tetragonal Ni4ZnAl3 intermetallic in P4/mmm by DFT (LDA) => density of states N(E) averaged over approximately EF ± 0.4 eV 0.468 states/eV per atom
tetragonal SrMg2Y intermetallic in P4/mmm, V_Sr^0, 32-atom cell, chemical potentials of the pure elements by r²SCAN+SOC (remark: doubtful: it includes the strain energy of another functional's geometry) => formation energy 1.83 eV
B-Nb2O5 in C2/c, Y_Nb, with 12.5% yttrium by DFT-PBEsol => net spin magnetic moment per cell 1.999 Bohr magnetons, maximum site-projected spin moment 0.556 Bohr magnetons
tetragonal SrAg2Al2 intermetallic in I4/mmm, (100) facet, thickness t = 4.3 Å by DFT (r2SCAN) => calculated band gap Eg 0.00 eV
tetragonal NaAlSe2 (sodium aluminum selenide) in I-42d by WC => calculated largest energy gap near the Fermi level 2.588 eV, calculated energy gap between occupied and unoccupied states 2.588 eV
hexagonal Li2IrSi3 (lithium iridium silicide) in P6_3/mmc, (10-10) facet, thickness t = 8.6 Å by r²SCAN+SOC (remark: doubtful: it includes the strain energy of another functional's geometry) => surface energy γ 1.03 J m⁻²
monoclinic HgTl2SnI4 (mercury thallium tin iodide) in C2/m, (010) facet, thickness t = 7.0 Å by hybrid DFT (HSE06) => calculated band gap Eg 2.18 eV
monoclinic In3Ga2Al3P8 (indium gallium aluminum phosphide) in Pm, Ga_Al^0 (site 3 of 3), 32-atom cell, chemical potentials of the pure elements by MACE-MPA-0 (machine-learned potential) => formation energy 0.39 eV
monoclinic In3AsS3 in Cm, (010) facet, thickness t = 8.1 Å by hybrid DFT (HSE06) => calculated lowest direct bandgap 2.365 eV
orthorhombic VMo2 intermetallic in Cmcm, v_V^0, 36 atoms/cell by BEEF-vdW => density of states N(E) averaged over approximately EF ± 0.4 eV 0.715 states/eV per atom
tetragonal ScRuPtSn intermetallic in I-4m2 by vdW-DF3-opt1 => density of states N(E) averaged over approximately EF ± 0.2 eV 0.272 states/eV per atom, Fermi-surface average of vF 7.178 10⁵ m/s
rhombohedral CoPtNiAl intermetallic in R3m, (11-20) facet, thickness t = 5.4 Å by DFT-PBEsol => workfunction 4.70 eV
hexagonal Ba2AuCuAs2 (barium gold copper arsenide) in P-6m2, (11-20) facet, thickness t = 4.4 Å by SG4 => CBM depth below vacuum 2.07 eV
tetragonal BaTiRhP2 (barium titanium rhodium phosphide) in I-4m2, (100) facet, thickness t = 7.9 Å by hybrid DFT (HSE06) => calculated band gap Eg 0.00 eV
cubic PtGeTe in P2_13 by DFT (r2SCAN) => calculated band gap Eg 0.37 eV
monoclinic MgPt5Pd2 intermetallic in C2/m, Ag_Pd, site fraction 1/8 by SCAN+rVV10 (remark: doubtful: it includes the strain energy of another functional's geometry) => substitution energy E_sub 0.30 eV
hexagonal CsVCl3, (10-10) facet, thickness t = 12.4 Å by hybrid DFT (HSE06) (remark: not the ground state) => magnetization M 0.60 μ_B/atom
monoclinic Hf2Zr2VS10 (hafnium zirconium vanadium sulfide) in C2/m, Ga_Zr, site fraction 1/4 by vdW-DF-cx => calculated energy gap between occupied and unoccupied states 0.121 eV
SrTiF6 (strontium titanium fluoride), (110)-oriented film, thickness t ≈ 9 Å (ordered-cell indices) by DFT-PBEsol => CBM depth below vacuum 4.81 eV
trigonal Ba3Au2Zn2P4 (barium gold zinc phosphide) in P-3m1 by optPBE-vdW => density of states N(E) averaged over approximately EF ± 0.4 eV 0.179 states/eV per atom
cubic LuF3 (lutetium fluoride) in Pm-3m, Li_i^0, 32 atoms/cell by DD-r²SCANH => calculated largest energy gap near the Fermi level 9.042 eV, calculated energy gap between occupied and unoccupied states 3.000 eV, net spin magnetic moment per cell 1 Bohr magnetons, maximum site-projected spin moment 0.032 Bohr magnetons
cubic Ba3Ta4O12 (barium tantalum oxide) in Im-3m, Nb_Ta, site fraction 1/8 by DFT-PBEsol => density of states N(E) averaged over approximately EF ± 0.4 eV 0.169 states/eV per atom
tetragonal SrRh2SiAs in I4mm, Si_Rh^0, 25 atoms/cell by DFT (r2SCAN) => density of states N(E) averaged over approximately EF ± 0.4 eV 0.431 states/eV per atom
monoclinic Zr2Ti3VN8 (zirconium titanium vanadium nitride) in Cm by DFT-PBEsol => density of states N(E) averaged over approximately EF ± 0.4 eV 0.136 states/eV per atom